## C_O-F complex near the a-HfO2/a-In2O3 interface, in the amorphous In2O3, 6.4 Å away from interface 1
HISS results
remark: one site in one model; includes a wider rearrangement of the stack; an unsure charge correction; not checked against measurements
binding energy of F relative to a free F atom (positive if bound), Fermi level at the VBM of amorphous In2O3: -1.32 eV
binding energy with respect to atomic F (positive = exothermic binding) at E_F = E_V + E_g/2 of amorphous In2O3: 0.16 eV
energy released on binding a free F atom, with the Fermi level at the conduction-band minimum of amorphous In2O3: 1.64 eV

## an O vacancy with added F near the interface of amorphous SiO2 on amorphous InGaZnO4, 0.8 Å into the amorphous InGaZnO4 from interface 1
DFT-HSE06 results
remark: one site in one model; a lower structure may be missing; not checked against measurements
binding energy of F relative to a free F atom (positive if bound), Fermi level at the VBM of amorphous InGaZnO4: 3.04 eV
binding energy with respect to atomic F (positive = exothermic binding) at E_F = E_V + E_g/2 of amorphous InGaZnO4: 4.35 eV
energy released on binding a free F atom, with the Fermi level at the conduction-band minimum of amorphous InGaZnO4: 5.67 eV

## O-deficient site (V_O) with added F close to the a-Al2O3/a-InGaZn4O7 interface, in the amorphous InGaZn4O7, 2.2 Å away from interface 1
DFT-HSE06 results
remark: one site in one model; a lower structure may be missing; not checked against measurements
binding energy of F relative to a free F atom (positive if bound), Fermi level at the VBM of amorphous InGaZn4O7: 3.82 eV
binding energy with respect to atomic F (positive = exothermic binding) at E_F = E_V + E_g/2 of amorphous InGaZn4O7: 5.06 eV

## C dangling bond (backed by three Si) with added F near the interface of nitrided SiO2 on the polar faces of 4H-SiC, 1.0 Å into the 4H-SiC from interface 2, the C face, (000-1), of 4H-SiC against nitrided SiO2
DFT-HSE06 results
remark: one site in one model; the site was built around H, so may be tight; a lower structure may be missing; not checked against measurements
binding energy with respect to atomic F (positive = exothermic binding), q = 0 → 0: 3.57 eV
BE vs. free F atom (E_F at 4H-SiC VB edge, positive = bound): 3.57 eV
fluorine binding energy referenced to the isolated atom (Fermi energy at the center of the 4H-SiC bandgap, positive if favorable): 3.57 eV
energy gain on capture of a neutral F atom from vacuum (Fermi level at the 4H-SiC conduction-band minimum, positive if exothermic): 2.15 eV

## complex of added F and an As dangling bond (back bonds to two Ga and one In) in the vicinity of the Al2O3–In0.5Ga0.5As(110) interface, 1.0 Å into the In0.5Ga0.5As from interface 2, lower (110) face of In0.5Ga0.5As against Al2O3
HISS results
remark: one site in one model; the site was built around H, so may be tight; a lower structure may be missing; the passivant also bonds to other atoms; not checked against measurements
binding energy with respect to atomic F (positive = exothermic binding), q = 0 → 0: 3.54 eV
binding energy relative to an isolated F atom (positive if bound) with the Fermi level at the valence band maximum of In0.5Ga0.5As: 3.54 eV
energy released on binding a free F atom with the Fermi level in the middle of the In0.5Ga0.5As band gap: 3.13 eV

## O-deficient site (V_O) with added F close to the a-Al2O3/a-InGaZnO4 interface, in the amorphous Al2O3, 1.4 Å away from interface 2
HISS results
remark: one site in one model; not checked against measurements
binding energy with respect to atomic F (positive = exothermic binding), q = +1 → +1: 7.73 eV

## SiO2/Si(001) (model 3), Si dangling bond (backed by three Si, a model of the Pb1 centre) with added F near the interface, Si side of interface 1, d = 1.1 Å
DFT-r2SCAN results
remark: one site in one model; the site was built around H, so may be tight; a lower structure may be missing; not checked against measurements
binding energy with respect to atomic F (positive = exothermic binding), q = 0 → 0: 5.50 eV
dissociation energy to release a free F atom with the Fermi level at the VBM of Si (positive if bound): 5.50 eV
dissociation energy to release a free F atom with the Fermi level at midgap of Si (positive if bound): 5.50 eV
energy required to remove F as a free atom with E_F at the bottom of the Si conduction band: 5.50 eV

## an O vacancy with added F near the interface of La-doped HfO2/SiO2 on Si(001), 0.2 Å into the amorphous HfO2 from interface 2, the first interface of SiO2 with HfO2
DFT-r2SCAN results
remark: one site in one model; includes a wider rearrangement of the stack; a lower structure may be missing; not checked against measurements
dissociation energy to release a free F atom with the Fermi level at the VBM of Si (positive if bound): 4.65 eV
dissociation energy to release a free F atom with the Fermi level at midgap of Si (positive if bound): 5.03 eV
energy required to remove F as a free atom with E_F at the bottom of the Si conduction band: 5.41 eV

## an O vacancy with added F near the interface of amorphous Al2O3 on amorphous In3GaZn2O8, 6.7 Å into the amorphous In3GaZn2O8 from interface 2
HISS results
remark: one site in one model; the defect moves or rebonds away from this site; a lower structure may be missing; not checked against measurements
binding energy of F relative to a free F atom (positive if bound), Fermi level at the VBM of amorphous In3GaZn2O8: 0.54 eV
binding energy with respect to atomic F (positive = exothermic binding) at E_F = E_V + E_g/2 of amorphous In3GaZn2O8: 2.13 eV
energy released on binding a free F atom, with the Fermi level at the conduction-band minimum of amorphous In3GaZn2O8: 3.72 eV

## near-interface O vacancy with F incorporated in an amorphous Al2O3/bixbyite In2O3(001) stack, in the amorphous Al2O3, 1.2 Å away from interface 1
HISS results
remark: one site in one model; a lower structure may be missing; not checked against measurements
F binding energy E_b (vs. free atom, E_F at the bixbyite In2O3 VBM, positive = bound): 2.33 eV
binding energy relative to an isolated F atom with the Fermi level at midgap of bixbyite In2O3 (positive = bound): 4.10 eV
F binding energy E_b (free-atom reference, positive if bound, E_F at the bixbyite In2O3 CBM): 5.88 eV

## O vacancy with added F near the interface of amorphous HfO2 on monolayer MoS2, in the amorphous HfO2, 1.1 Å away from interface 1
r²SCAN+rVV10 results
remark: one site in one model; the defect moves or rebonds away from this site; a lower structure may be missing; not checked against measurements
binding energy (positive if bound) relative to a free F atom (Fermi level at the VBM of monolayer MoS2): 3.85 eV
binding energy (positive if bound) relative to a free F atom (Fermi level at mid-gap of monolayer MoS2): 4.71 eV
binding energy (positive if bound) relative to a free F atom (Fermi level at the CBM of monolayer MoS2): 5.57 eV

## an O vacancy with added F near the interface of amorphous HfO2 on amorphous InGaZnO4, 1.0 Å into the amorphous InGaZnO4 from interface 1
HISS results
remark: one site in one model; includes a wider rearrangement of the stack; not checked against measurements
binding energy with respect to atomic F (positive = exothermic binding), q = +1 → +1: 6.60 eV

## an O vacancy with added F near the interface of amorphous HfO2 on amorphous In3GaZn2O8, 2.0 Å into the amorphous HfO2 from interface 1
HISS results
remark: one site in one model; a lower structure may be missing; not checked against measurements
binding energy of F relative to a free F atom (positive if bound), Fermi level at the VBM of amorphous In3GaZn2O8: 1.74 eV
binding energy with respect to atomic F (positive = exothermic binding) at E_F = E_V + E_g/2 of amorphous In3GaZn2O8: 3.34 eV
energy released on binding a free F atom, with the Fermi level at the conduction-band minimum of amorphous In3GaZn2O8: 4.93 eV

## Ga dangling bond (backed by three N) with added F near the interface of Al2SiO5 on GaN(0001), 0.8 Å deep in GaN, interface 1, Ga-face (0001) GaN/Al2SiO5
DFT-r2SCAN results
remark: one site in one model; the site was built around H, so may be tight; a lower structure may be missing; the passivant also bonds to other atoms; not checked against measurements
binding energy with respect to atomic F (positive = exothermic binding), q = 0 → 0: 5.56 eV
binding energy relative to an isolated F atom (positive if bound) with the Fermi level at the valence band maximum of GaN: 3.32 eV
energy released on binding a free F atom with the Fermi level in the middle of the GaN band gap: 4.50 eV
E_b vs. free F atom (E_F = E_c of GaN, > 0 if bound): 5.56 eV

## C dangling bond with three Si neighbors and an added F atom near the 4H-SiC(0001)/Al2O3 interface, at a depth of 1.0 Å in 4H-SiC, measured from interface 2 between its C face (000-1) and Al2O3
DFT-r2SCAN results
remark: one site in one model; the site was built around H, so may be tight; a lower structure may be missing; not checked against measurements
binding energy with respect to atomic F (positive = exothermic binding), q = 0 → 0: 4.11 eV
BE vs. free F atom (E_F at 4H-SiC VB edge, positive = bound): 4.11 eV
fluorine binding energy referenced to the isolated atom (Fermi energy at the center of the 4H-SiC bandgap, positive if favorable): 5.47 eV
energy gain on capture of a neutral F atom from vacuum (Fermi level at the 4H-SiC conduction-band minimum, positive if exothermic): 6.77 eV

## an O vacancy with added F near the interface of amorphous HfO2 on monolayer WSe2, 2.0 Å into the amorphous HfO2 from interface 1
HSE06+D3(BJ) results
remark: one site in one model; the defect moves or rebonds away from this site; includes a wider rearrangement of the stack; a lower structure may be missing; not checked against measurements
binding energy (positive if bound) relative to a free F atom (Fermi level at the VBM of monolayer WSe2): 5.52 eV
binding energy (positive if bound) relative to a free F atom (Fermi level at mid-gap of monolayer WSe2): 6.39 eV
binding energy (positive if bound) relative to a free F atom (Fermi level at the CBM of monolayer WSe2): 7.27 eV

## trivalent germanium defect (bonded to two Ge and one O) capped with F near the (001) Ge/Al2O3 interface, at a depth of 0.8 Å in Ge, measured from interface 1 between its upper (001) face and Al2O3
HISS results
remark: one site in one model; the site was built around H, so may be tight; a lower structure may be missing; the passivant also bonds to other atoms; not checked against measurements
binding energy with respect to atomic F (positive = exothermic binding), q = 0 → 0: 5.10 eV
dissociation energy to release a free F atom with the Fermi level at the VBM of Ge (positive if bound): 5.10 eV
dissociation energy to release a free F atom with the Fermi level at midgap of Ge (positive if bound): 4.94 eV
energy required to remove F as a free atom with E_F at the bottom of the Ge conduction band: 4.47 eV

## O-deficient site (V_O) with added F close to the a-HfO2/a-InGa3Zn2O8 interface, in the amorphous InGa3Zn2O8, 0.7 Å away from interface 2
HISS results
remark: one site in one model; a lower structure may be missing; not checked against measurements
binding energy of F relative to a free F atom (positive if bound), Fermi level at the VBM of amorphous InGa3Zn2O8: 1.79 eV
binding energy with respect to atomic F (positive = exothermic binding) at E_F = E_V + E_g/2 of amorphous InGa3Zn2O8: 3.69 eV
energy released on binding a free F atom, with the Fermi level at the conduction-band minimum of amorphous InGa3Zn2O8: 5.60 eV

## an O vacancy with added F near the interface of amorphous HfO2 on amorphous SiO2, 1.2 Å into the amorphous HfO2 from interface 1
DFT-r2SCAN results
remark: one site in one model; includes a wider rearrangement of the stack; not checked against measurements
binding energy with respect to atomic F (positive = exothermic binding), q = +1 → +1: 7.03 eV
energy released on binding a free F atom, with the Fermi level at the conduction-band minimum of amorphous HfO2: 5.56 eV